Computed values

When a (011)-oriented surface of Rb₂S₅ (rubidium pentasulfide) [P2₁2₁2₁, orthorhombic] (top layer a half-occupied layer of S, then Rb₂S₂) is calculated with r2SCAN+rVV10, the specific surface energy is 0.3 J/m^2.
We ran r2SCAN+rVV10 on the (110) surface of BiIn2Te4 [P4/nnc] (ending in half a plane of Bi over Te) and found that its specific surface energy is 0.3 J/m^2.
When the Ti₃WIr₂ (130) surface [Cmmm, orthorhombic] (top layer a half-occupied layer of Ti, then WIr₂) is calculated with r2SCAN meta-GGA, the specific surface energy is 3.1 J/m^2.
We ran r2SCAN meta-GGA on the (0001) surface of SrNi2Ge [P63/mmc] (ending in half a plane of Sr over Ni) and found that its specific surface energy is 1.0 J/m^2.
When the (100) surface of Tl2Te3 [C2/c] (ending in half a plane of Te over Tl) is calculated with r2SCAN+rVV10, the specific surface energy is 0.4 J/m^2.
We ran r2SCAN meta-GGA on the CaNb₂O₃(PO₄)₂ (010) surface [C2/c, monoclinic] (top layer 2 O, then 2 O) and found that its specific surface energy is 0.8 J/m^2.
When the Ba₂HfS₄ (110) surface [I4/mmm, tetragonal] (top layer a half-occupied layer of S, then Ba₂HfS₂) is calculated with r2SCAN+rVV10, the specific surface energy is 0.7 J/m^2.
When the orthorhombic dicobalt silicide (001) surface (top layer Co, then Si) is calculated with r2SCAN meta-GGA, the specific surface energy is 2.2 J/m^2.
When the (111) surface of Ga2Al3O8 [C2/m] (ending in O over O and Al) is calculated with r2SCAN meta-GGA, the specific surface energy is 0.8 J/m^2.
When the Sr₆CaSn(BO₃)₆ (314̄2) surface [R3̄, rhombohedral] (top layer Sr (out of Sr₃B₃O₅), then O, a half-occupied layer of O, a half-occupied layer of O, Sr₂B₃O₅ (out of Sr₃B₃O₅) and O) is calculated with r2SCAN meta-GGA, the specific surface energy is 1.1 J/m^2.
When the (001) surface of AgCoTe4 [C2/m] (ending in half a plane of Ag over Te) is calculated with r2SCAN+rVV10, the specific surface energy is 0.7 J/m^2.
We ran r2SCAN+rVV10 on the Ba₂TiAs₃ (100) surface [Cmcm, orthorhombic] (top layer BaAs, then TiAs) and found that its specific surface energy is 0.8 J/m^2.
We ran r2SCAN meta-GGA on the TiIrPtAl (001) surface [I4̄m2, tetragonal] (top layer a half-occupied layer of IrPt, then TiAl) and found that its specific surface energy is 2.5 J/m^2.
When the cesium-I (110) surface (top layer Cs, then Cs) is calculated with r2SCAN meta-GGA, the specific surface energy is 0.1 J/m^2.
We ran r2SCAN meta-GGA on the WCoP (210) surface [Pnma, orthorhombic] (top layer P, then W) and found that its specific surface energy is 2.0 J/m^2.
We ran r2SCAN meta-GGA on a (001)-oriented surface of K₂MoO₄ (dipotassium molybdate) [C2/m, monoclinic] (top layer O, then O and K) and found that its specific surface energy is 0.2 J/m^2.